Simulation summary

* wurtzite ZnO: HSE06 (partly with r2SCAN force constants) + Boltzmann transport (3- and 4-phonon and isotope scattering) (remark: not checked against measurements) κ_lat perpendicular to c at 300 K 53.5 W/m·K, lattice thermal conductivity along the c axis at 300 K 55.4 W/m·K [observed: thermal conductivity 54 W/(m K) (single crystal, along c, 300 K)]
* α-Al2O3, phosphorus-on-aluminum substitution, charge +2, no free-carrier scattering, 1e20 defects/cm³: r2SCAN + T-matrix and Boltzmann transport (remark: this method missed its lab check on dopants that give free carriers; the defect's scattering is probably a little low) κ_lat perpendicular to c at 300 K 34.6 W/m·K, lattice thermal conductivity along the c axis at 300 K 36.2 W/m·K
* diamond-cubic Ge (Fd-3m), Y on Ge's site, charge -1, Y relaxed off the site, no free-carrier scattering: PBEsol (partly with r2SCAN force constants) + T-matrix and Boltzmann transport (remark: the same calculation in r2SCAN missed its lab check on dopants that give free carriers; rough, as it's largely extrapolated to long waves; from a small supercell, whose images affect the defect strongly; the host's gap nearly or wholly closes in this functional; rough, as an atom is too loosely held to be harmonic; rough, as it relaxed to another structure than r2SCAN's; that move may be an artifact of one k-point; rough, as its distortion may be an artifact of one k-point) κL at 300 K with 1 × 10²¹ defects/cm³ 5.08 W/m·K
* 3C-GaP, carbon-on-gallium substitution, charge -1, C relaxed off the site, no free-carrier scattering: HSE06 (partly with r2SCAN force constants) + T-matrix and Boltzmann transport (remark: the same calculation in r2SCAN missed its lab check on dopants that give free carriers; the defect's scattering is probably a little low; from a small supercell, whose images affect the defect strongly) κL at 300 K with 1 × 10¹⁷ defects/cm³ 114 W/m·K, lattice thermal conductivity κL (300 K, 1e18 defects/cm³) 110 W/m·K, phonon thermal conductivity at 300 K and a defect density of 1 × 10¹⁹ cm⁻³ 88.0 W/m·K, lattice thermal conductivity at 300 K for a defect concentration of 1 × 10²⁰ cm⁻³ 42.5 W/m·K, κL at 300 K with 1 × 10²¹ defects/cm³ 16.6 W/m·K
* B3 AlP, fluorine-on-phosphorus substitution, charge +2, F relaxed off the site, no free-carrier scattering, 1e20 defects/cm³: PBEsol (partly with r2SCAN force constants) + T-matrix and Boltzmann transport (remark: the same calculation in r2SCAN missed its lab check on dopants that give free carriers; the defect's scattering is probably a little low) lattice thermal conductivity κL at 300 K for a boundary mean free path of 20 nm 8.18 W/m·K, lattice thermal conductivity κL at 300 K for a boundary mean free path of 100 nm 14.2 W/m·K, lattice thermal conductivity κL at 300 K for a boundary mean free path of 1000 nm 22.4 W/m·K
* 4H-SiC (P63mc), iron interstitial, 4H polytype, charge +2, no free-carrier scattering, 1e20 defects/cm³: PBEsol (partly with r2SCAN force constants) + T-matrix and Boltzmann transport (remark: the same calculation in r2SCAN missed its lab check on dopants that give free carriers; the defect's scattering is probably a little low) κ_lat perpendicular to c at 300 K 216 W/m·K, lattice thermal conductivity along the c axis at 300 K 191 W/m·K
* rutile SnO2 (P42/mnm), boron-on-tin substitution, charge -1, B relaxed off the site, like an interstitial beside a vacancy, no free-carrier scattering, 1e20 defects/cm³, averaged over directions: HSE06 (partly with r2SCAN force constants) + T-matrix and Boltzmann transport (remark: the same calculation in r2SCAN missed its lab check on dopants that give free carriers) LTC at 300 K with the defect modelled solely by its mass difference ΔM 40.6 W/m·K
* Si-I, substitutional cobalt impurity, neutral, 1 unpaired electron: PBEsol (partly with r2SCAN force constants) + T-matrix and Boltzmann transport (remark: the same calculation in r2SCAN missed its lab check; leaves out scattering by the defect's spin or reorientation; rough, as its electronic state depends on the k-points) κL at 300 K with 1 × 10¹⁷ defects/cm³ 129 W/m·K, lattice thermal conductivity κL (300 K, 1e18 defects/cm³) 117 W/m·K, phonon thermal conductivity at 300 K and a defect density of 1 × 10¹⁹ cm⁻³ 86.3 W/m·K, lattice thermal conductivity at 300 K for a defect concentration of 1 × 10²⁰ cm⁻³ 40.8 W/m·K
* cubic AlSb (F-43m), oxygen-on-antimony substitution, charge -1, O relaxed off the site, no free-carrier scattering: r2SCAN + T-matrix and Boltzmann transport (remark: this method missed its lab check on dopants that give free carriers; the defect's scattering is probably a little low) κL at 300 K with 1 × 10¹⁷ defects/cm³ 62.1 W/m·K, lattice thermal conductivity κL (300 K, 1e18 defects/cm³) 56.7 W/m·K, phonon thermal conductivity at 300 K and a defect density of 1 × 10¹⁹ cm⁻³ 34.7 W/m·K, lattice thermal conductivity at 300 K for a defect concentration of 1 × 10²⁰ cm⁻³ 11.2 W/m·K
* cubic diamond (C), substitutional fluorine impurity, charge -1, 2 unpaired electrons, no free-carrier scattering, 1e20 defects/cm³: HSE06 (partly with r2SCAN force constants) + T-matrix and Boltzmann transport (remark: the same calculation in r2SCAN missed its lab check on dopants that give free carriers; leaves out scattering by the defect's spin or reorientation; from a small supercell, whose images affect the defect strongly) LTC at 300 K with the defect modelled solely by its mass difference ΔM 1830 W/m·K, lattice thermal conductivity at 300 K with defect scattering from force-constant changes only 709 W/m·K
* w-AlN, manganese-on-aluminum substitution, neutral, 4 unpaired electrons, 1e20 defects/cm³, averaged over directions: PBEsol (partly with r2SCAN force constants) + T-matrix and Boltzmann transport (remark: the same calculation in r2SCAN missed its lab check; leaves out scattering by the defect's spin or reorientation; sensitive to a small gap between the defect's levels) lattice thermal conductivity κL at 300 K for a boundary mean free path of 20 nm 27.4 W/m·K, lattice thermal conductivity κL at 300 K for a boundary mean free path of 100 nm 54.1 W/m·K, lattice thermal conductivity κL at 300 K for a boundary mean free path of 1000 nm 83.5 W/m·K
* monoclinic HfO2 (P21/c), hydrogen interstitial, charge +1, no free-carrier scattering, 1e20 defects/cm³, axes a < b < c: PBEsol (partly with r2SCAN force constants) + T-matrix and Boltzmann transport (remark: the same calculation in r2SCAN missed its lab check on dopants that give free carriers; the defect's scattering is probably a little low; the host's anharmonic force constants fit less well than usual) lattice thermal conductivity along the a axis at 300 K 12.4 W/m·K, phonon thermal conductivity in the b direction at 300 K 14.3 W/m·K, κ_lat normal to the ab plane at 300 K 10.8 W/m·K
* zincblende GaAs, oxygen interstitial, neutral, 1e20 defects/cm³: r2SCAN + T-matrix and Boltzmann transport (remark: this method missed its lab check; rough, as an atom is too loosely held to be harmonic; its structure depends on the supercell's size) lattice thermal conductivity κL at 300 K for a boundary mean free path of 20 nm 6.10 W/m·K, lattice thermal conductivity κL at 300 K for a boundary mean free path of 100 nm 12.5 W/m·K, lattice thermal conductivity κL at 300 K for a boundary mean free path of 1000 nm 21.8 W/m·K
* zincblende InP (F-43m), chlorine-on-phosphorus substitution, charge +2, no free-carrier scattering, 1e20 defects/cm³: HSE06 (partly with r2SCAN force constants) + T-matrix and Boltzmann transport (remark: the same calculation in r2SCAN missed its lab check on dopants that give free carriers) LTC at 300 K with the defect modelled solely by its mass difference ΔM 71.4 W/m·K
* corundum-type Ga2O3, boron-on-gallium substitution, neutral, B relaxed off the site, averaged over directions: r2SCAN + T-matrix and Boltzmann transport (remark: this method missed its lab check; the change in the bonds probably reaches beyond the atoms calculated) κL at 300 K with 1 × 10¹⁷ defects/cm³ 16.3 W/m·K, lattice thermal conductivity κL (300 K, 1e18 defects/cm³) 16.3 W/m·K, phonon thermal conductivity at 300 K and a defect density of 1 × 10¹⁹ cm⁻³ 16.0 W/m·K, lattice thermal conductivity at 300 K for a defect concentration of 1 × 10²⁰ cm⁻³ 13.8 W/m·K, κL at 300 K with 1 × 10²¹ defects/cm³ 8.17 W/m·K
* zincblende InAs (F-43m), hydrogen-on-arsenic substitution, charge +2, H relaxed off the site, like an interstitial beside a vacancy, no free-carrier scattering, 1e20 defects/cm³: PBEsol (partly with r2SCAN force constants) + T-matrix and Boltzmann transport (remark: the same calculation in r2SCAN missed its lab check on dopants that give free carriers; the defect's scattering is probably a little low; the host's gap nearly or wholly closes in this functional) lattice thermal conductivity κL at 300 K for a boundary mean free path of 20 nm 2.11 W/m·K, lattice thermal conductivity κL at 300 K for a boundary mean free path of 100 nm 3.28 W/m·K, lattice thermal conductivity κL at 300 K for a boundary mean free path of 1000 nm 4.78 W/m·K
* wurtzite BeO (P63mc), P on O's site, charge -1, no free-carrier scattering, averaged over directions: r2SCAN + T-matrix and Boltzmann transport (remark: this method missed its lab check on dopants that give free carriers; the defect's scattering is probably a little low; the change in the bonds probably reaches beyond the atoms calculated) κL at 300 K with 1 × 10¹⁷ defects/cm³ 353 W/m·K, lattice thermal conductivity κL (300 K, 1e18 defects/cm³) 348 W/m·K, phonon thermal conductivity at 300 K and a defect density of 1 × 10¹⁹ cm⁻³ 310 W/m·K, lattice thermal conductivity at 300 K for a defect concentration of 1 × 10²⁰ cm⁻³ 175 W/m·K, κL at 300 K with 1 × 10²¹ defects/cm³ 64.4 W/m·K
* bixbyite In2O3 (Ia-3), Mo on In's site, C2-symmetric In site, charge +3, no free-carrier scattering: r2SCAN + T-matrix and Boltzmann transport (remark: this method missed its lab check on dopants that give free carriers; the defect's scattering is probably a little low) κL at 300 K with 1 × 10¹⁷ defects/cm³ 13.4 W/m·K, lattice thermal conductivity κL (300 K, 1e18 defects/cm³) 13.4 W/m·K, phonon thermal conductivity at 300 K and a defect density of 1 × 10¹⁹ cm⁻³ 13.1 W/m·K, lattice thermal conductivity at 300 K for a defect concentration of 1 × 10²⁰ cm⁻³ 11.0 W/m·K, κL at 300 K with 1 × 10²¹ defects/cm³ 6.35 W/m·K
* cubic MgO (Fm-3m), nickel-on-magnesium substitution, neutral, 2 unpaired electrons: HSE06 (partly with r2SCAN force constants) + T-matrix and Boltzmann transport (remark: the same calculation in r2SCAN missed its lab check; leaves out scattering by the defect's spin or reorientation) κL at 300 K with 1 × 10¹⁷ defects/cm³ 54.8 W/m·K, lattice thermal conductivity κL (300 K, 1e18 defects/cm³) 54.7 W/m·K, phonon thermal conductivity at 300 K and a defect density of 1 × 10¹⁹ cm⁻³ 53.7 W/m·K, lattice thermal conductivity at 300 K for a defect concentration of 1 × 10²⁰ cm⁻³ 47.2 W/m·K, κL at 300 K with 1 × 10²¹ defects/cm³ 30.3 W/m·K
* zincblende AlAs, oxygen-on-arsenic substitution, charge -1, O relaxed off the site, no free-carrier scattering, 1e20 defects/cm³: HSE06 (partly with r2SCAN force constants) + T-matrix and Boltzmann transport (remark: the same calculation in r2SCAN missed its lab check on dopants that give free carriers; the defect's scattering is probably a little low) lattice thermal conductivity at 300 K with defect scattering from force-constant changes only 28.1 W/m·K
* rhombohedral ZnInGaO4 (R3m), sodium-on-indium substitution, ordered model, charge -2, no free-carrier scattering, 1e20 defects/cm³, averaged over directions: HSE06 (partly with r2SCAN force constants) + T-matrix and Boltzmann transport (remark: the same calculation in r2SCAN missed its lab check on dopants that give free carriers; the defect's scattering is probably a little low; the change in the bonds probably reaches beyond the atoms calculated; the real, disordered material conducts heat much less well) lattice thermal conductivity at 300 K with defect scattering from force-constant changes only 20.1 W/m·K
* c-BP, tin-on-phosphorus substitution, charge -1, no free-carrier scattering: PBEsol (partly with r2SCAN force constants) + T-matrix and Boltzmann transport (remark: the same calculation in r2SCAN missed its lab check on dopants that give free carriers) κL at 300 K with 1 × 10¹⁷ defects/cm³ 488 W/m·K, lattice thermal conductivity κL (300 K, 1e18 defects/cm³) 445 W/m·K, phonon thermal conductivity at 300 K and a defect density of 1 × 10¹⁹ cm⁻³ 322 W/m·K, lattice thermal conductivity at 300 K for a defect concentration of 1 × 10²⁰ cm⁻³ 150 W/m·K, κL at 300 K with 1 × 10²¹ defects/cm³ 46.8 W/m·K
* rutile GeO2 (P42/mnm), fluorine-on-oxygen substitution, charge +1, no free-carrier scattering, averaged over directions: r2SCAN + T-matrix and Boltzmann transport (remark: this method missed its lab check on dopants that give free carriers; the defect's scattering is probably a little low) κL at 300 K with 1 × 10¹⁷ defects/cm³ 53.5 W/m·K, lattice thermal conductivity κL (300 K, 1e18 defects/cm³) 53.5 W/m·K, phonon thermal conductivity at 300 K and a defect density of 1 × 10¹⁹ cm⁻³ 53.0 W/m·K, lattice thermal conductivity at 300 K for a defect concentration of 1 × 10²⁰ cm⁻³ 48.7 W/m·K, κL at 300 K with 1 × 10²¹ defects/cm³ 32.2 W/m·K
* cubic BAs, nickel-on-boron substitution, charge -1, 2 unpaired electrons, no free-carrier scattering, 1e20 defects/cm³: HSE06 (partly with r2SCAN force constants) + T-matrix and Boltzmann transport (remark: the same calculation in r2SCAN missed its lab check on dopants that give free carriers; leaves out scattering by the defect's spin or reorientation; from a small supercell, whose images affect the defect strongly; rough, as an atom is too loosely held to be harmonic) LTC at 300 K with the defect modelled solely by its mass difference ΔM 326 W/m·K, lattice thermal conductivity at 300 K with defect scattering from force-constant changes only 85.9 W/m·K
* BN (F-43m), vacancy on N's site, charge +3, no free-carrier scattering: PBEsol (partly with r2SCAN force constants) + T-matrix and Boltzmann transport (remark: the same calculation in r2SCAN missed its lab check on dopants that give free carriers; the defect's scattering is probably a little low; a lower structure may have been missed; this charge state may not be the stable one) κL at 300 K with 1 × 10¹⁷ defects/cm³ 866 W/m·K, lattice thermal conductivity κL (300 K, 1e18 defects/cm³) 844 W/m·K, phonon thermal conductivity at 300 K and a defect density of 1 × 10¹⁹ cm⁻³ 692 W/m·K, lattice thermal conductivity at 300 K for a defect concentration of 1 × 10²⁰ cm⁻³ 333 W/m·K, κL at 300 K with 1 × 10²¹ defects/cm³ 112 W/m·K
* wurtzite GaN, copper-on-gallium substitution, charge -1, 1 unpaired electron, no free-carrier scattering, averaged over directions: PBEsol (partly with r2SCAN force constants) + T-matrix and Boltzmann transport (remark: the same calculation in r2SCAN missed its lab check on dopants that give free carriers; the defect's scattering is probably a little low; leaves out scattering by the defect's spin or reorientation; rough, as it's largely extrapolated to long waves; sensitive to a small gap between the defect's levels) κL at 300 K with 1 × 10²¹ defects/cm³ 14.7 W/m·K
* β-Si3N4, indium-on-silicon substitution, charge -3, In relaxed off the site, like an interstitial beside a vacancy, no free-carrier scattering, averaged over directions: HSE06 (partly with r2SCAN force constants) + T-matrix and Boltzmann transport (remark: the same calculation in r2SCAN missed its lab check on dopants that give free carriers; the defect's scattering is probably a little low; rough, as it's largely extrapolated to long waves; this method makes the pure crystal's conductivity far too high) κL at 300 K with 1 × 10²¹ defects/cm³ 19.7 W/m·K